Simulation summary

Q: What does PET-MAD-S 1.6 (machine-learned potential) give for LiAg3Cl4 in C2/m (+1.5% biaxial strain in the (001) plane)?
A: The energy relative to the unstrained structure is 1.452 meV/atom and the ⟨σ∥⟩ (tension positive) is 0.745 GPa.

Q: What does PET-OMat-S (machine-learned potential) give for CuNiHf2 in No. 38 (+1.6% biaxial strain in the (010) plane, other dimensions held)?
A: The energy relative to the unstrained structure is 8.024 meV/atom and the ⟨σ∥⟩ (tension positive) is 4.674 GPa.

Task: estimate the SevenNet-l3i5 (machine-learned potential) result for MoTaV2O8 in No. 65 (-1.5% uniaxial strain along [100]).
Answer: energy relative to the unstrained structure 0.998 meV/atom and uniaxial tensile stress (negative in compression) -3.165 GPa

Q: What does MACE-MPA-0+D3(BJ) (machine-learned potential) give for Ga2In2SbP3 in No. 35 (+1.8% shear strain between [100] and [010])?
A: The energy relative to the unstrained structure is 0.491 meV/atom and the shear stress is 0.349 GPa.

Q: What does PBEsol give for Li5SbO5 in C2/m (+1.5% uniaxial strain along [001])?
A: The energy relative to the unstrained structure is 1.125 meV/atom and the uniaxial tensile stress (negative in compression) is 2.791 GPa.

Task: estimate the rev-vdW-DF2 result for AsF5 in No. 87 (+1% biaxial strain in the (001) plane, other dimensions held).
Answer: energy relative to the unstrained structure -0.017 meV/atom and ⟨σ∥⟩ (tension positive) 0.200 GPa

Task: estimate the PET-OMat-S (machine-learned potential) result for Cd4S3Te in No. 38 (+3% biaxial strain in the (010) plane).
Answer: energy relative to the unstrained structure 11.59 meV/atom and ⟨σ∥⟩ (tension positive) 2.200 GPa

Q: What does MACE-MPA-0 (machine-learned potential) give for NiPt5Co2Si8 in No. 8 (+1% uniaxial strain along [100])?
A: The energy relative to the unstrained structure is 0.675 meV/atom and the uniaxial tensile stress (negative in compression) is 1.569 GPa.

Task: estimate the GFN1-xTB (tight binding) result for Ge3Si in No. 115 (+0.75% uniaxial strain along [100]).
Answer: energy relative to the unstrained structure 0.402 meV/atom and uniaxial tensile stress (negative in compression) 0.724 GPa

Task: estimate the PET-OMAD-S (machine-learned potential) result for Pt (+1.6% biaxial strain in the (001) plane).
Answer: energy relative to the unstrained structure 2.658 meV/atom and ⟨σ∥⟩ (tension positive) 1.674 GPa

Q: What does PBEsol give for GaScO3 in No. 12 (+2.25% shear strain between [001] and [010])?
A: The energy relative to the unstrained structure is 1.099 meV/atom and the shear stress is 1.320 GPa.

Q: What does LDA give for MgHgS2 in R3m (-1.6% uniaxial strain along [11-20])?
A: The energy relative to the unstrained structure is 0.953 meV/atom and the uniaxial tensile stress (negative in compression) is -0.788 GPa.